formula  space group  system  theory  remark  result
Mo(110) (clean surface)  -  I atom (bonded to Ti, and to 2 Mo of the surface; one of 2 alike) of intact adsorbed TiI4, coverage 0.89 per nm²  r2SCAN+rVV10  partly dissociated, with a bond stretched by over 18%; at best metastable, as a reacted form is lower  bond length d(I-Ti) 2.86 Å; shortest I–Mo bond length to the surface 2.89 Å; longest adsorbate–surface I–Mo bond 2.96 Å; vertical distance above the highest heavy atom of the adsorbate-free surface 2.7 Å
CH₂OH* → CHOH* + H* on the Al-terminated NiAl(100) surface  -  -  r2SCAN+rVV10//rev-vdW-DF2  not checked against measurements  reaction energy at infinite separation of the adsorbed species 0.34 eV
HfO₂(1̄11) (monoclinic, fluorinated, F coverage 18.3 nm⁻²)  -  Co atom (bonded to 5 C and Co; one of 2 alike) of intact adsorbed dicobalt hexacarbonyl tert-butylacetylene, coverage 0.76 per nm²  r2SCAN ΔSCF on r2SCAN+rVV10 geometries  not checked against measurements; the surface is metastable, as it has a lower form; a bond of the surface opens; less sure, as electrons probably drifted into a level that the hole pulls down; less sure for a transition metal in a compound  core-level Co 2p3/2 binding-energy shift (relative to Co bonded to 5 C and Co in gaseous CCTBA) 0.02 eV; final-state (screening) part of the Co 2p3/2 shift (relative to Co bonded to 5 C and Co in gaseous CCTBA) -0.78 eV
α-aluminium oxide  -  hydrogen–yttrium defect pair (Hᵢ–Y(Al)), charge 0, spin 1/2, about C1 symmetry, nucleus: O with 3 Al at 1.87 to 1.94 Å, 1 H at 2.03 Å and 1 Y at 2.29 Å, 2.03 Å from the atom with the most spin  DD-PBE0 on HSE06 geometries  this charge is never the stable one  ¹⁷O A_iso -48.3 MHz; A_dip(¹⁷O) (A∥ = A_iso + 2A_dip) -11.8 MHz; nuclear quadrupole coupling constant of ¹⁷O 2.93 MHz; ∫(ρ↑ − ρ↓) dV over the atom's Voronoi cell 0.064 electrons
a-InGaZnO (In:Ga:Zn = 3:1:2)  -  O atom (bonded to 2 In, 1 Ga and 1 Zn; 3.94 Å from the defect) at an O vacancy (charge 0; the missing O was bonded to 3 In; nearest metals In at 1.9 Å, In at 1.9 Å, In at 2.3 Å, Zn at 3.5 Å and Zn at 3.5 Å)  DFT-r2SCAN  such values missed their lab check; a learned potential made the glass; the sign means little, as η is near 1  oxygen-17 quadrupolar coupling C_Q 4.14 MHz; quadrupolar asymmetry 0.90
gaseous Ge(OAc)2  -  name: bis(acetato)germanium  binary-encounter-Bethe (BEB) theory on G0W0 levels//ωB97X-D3(BJ)  not checked against measurements  kiz (Maxwellian, Te = 2 eV) 3.1e-16 m³/s; kiz (Maxwellian, Te = 3 eV) 2.8e-15 m³/s; kiz (Maxwellian, Te = 5 eV) 2e-14 m³/s; kiz (Maxwellian, Te = 10 eV) 1.1e-13 m³/s
cubic yttrium(III) oxide  Ia3̄  oxygen–hafnium defect pair (Oᵢ–Hf(Y)), charge -2, C1 symmetry  DFT-r2SCAN  -  length of the defect's O-Hf bond 2.066 Å; total spin moment m_spin 1 μB
single In atom adsorbed on Pd(111)  -  -  DFT-PBEsol  -  distance to the closest Pd atom at the energetically most favorable site 2.65 Å; height above the topmost atom of the clean surface at the most stable adsorption site 2.11 Å; net atomic charge from Bader analysis at the most stable site 0.55 e; magnitude of the adatom's Hirshfeld magnetic moment (spin only) at the lowest-energy site 0.00 μB; hcp-site energy referenced to the fcc site -0.027 eV
amorphous Ga-Zn-O with Ga:Zn = 1:5  -  O atom (neighbours Ga at 1.88 Å (which has 4 O), Zn at 1.96 Å (4 O), Zn at 2.09 Å (4 O), Zn at 2.18 Å (4 O); 2.66 Å from the defect) at an O vacancy (charge +2; the missing O was bonded to 1 Ga and 2 Zn; nearest metals Zn at 2.3 Å, Zn at 2.6 Å, Zn at 2.7 Å, Zn at 2.7 Å and Ga at 3.1 Å)  LAK with a full core hole on r2SCAN geometries  such values missed their lab check; a learned potential made the glass; includes a lasting rearrangement of the glass  defect-induced shift of the same atom's O K-edge onset -0.22 eV; O K-edge XAS centroid shift vs. the same atom in the defect-free structure 0.24 eV
N dangling bond (backed by three Si) near the interface of Si3N4 on Si(111)  -  5.2 Å into the amorphous Si3N4 from interface 1, total charge 0, reaction: N-H + H′2 → N-H′ + HH′  r2SCAN + transition-state theory with a kT/h prefactor  one path at one site in one model; not checked against measurements  log10(kf/s⁻¹) with zero-point energy correction at 125 °C -4.9; log10(kf/s⁻¹) with zero-point energy correction at 400 °C 2.6; log10(k_rev/s⁻¹) with zero-point energy correction at 125 °C -4.9; log10(k_rev/s⁻¹) with zero-point energy correction at 400 °C 2.6
SiO₂(101) (α-cristobalite, 4.9 single silanols/nm²)  -  band of the Si-O stretch of OH bonded to Si (mixed with the bend of OH bonded to Si; motion of the slab's own bonds; one mode per cell) at the reacting site before the step O-Hf(OMe)3* + H2S → O-Hf(OMe)2(SH)* + MeOH (earlier: Hf(OMe)4 monomer binds at O-H and loses OMe as MeOH), 1.6 nm² cell  r2SCAN+rVV10  -  mean bond length ⟨r⟩ of the stretching bonds 1.616 Å; bond-parallel Cartesian force constant k∥ between the two bonded atoms 27.7 eV/Å²; relative contribution of the named vibration to the band 37 %
a-InGaZnO (In:Ga:Zn = 5:1:6)  -  Zn atom (bonded to 5 O; to 4 O without the defect; 3.80 Å from the defect) at an O vacancy with one H 2.5 Å away (charge -1; as H on metal; the missing O was bonded to 2 In and 2 Zn; the metals nearest to the vacant site are In at 1.6 Å, In at 1.9 Å, In at 2.5 Å, Zn at 2.5 Å and Zn at 2.8 Å)  DFT-r2SCAN  not checked against measurements; a learned potential made the glass; it may ionize in a larger cell; metals trap two of the electrons, and in HSE06 such forms are almost never as stable as charge +1; includes a lasting rearrangement of the glass; without the cell's charged background, about 0.2 eV higher per unit of positive charge; with the core hole its sign may differ  ΔEB(Zn 1s, initial state) with respect to the pristine-film Zn average -0.21 eV; ΔEB(Zn 1s, initial state) with respect to the same site in the defect-free cell -0.13 eV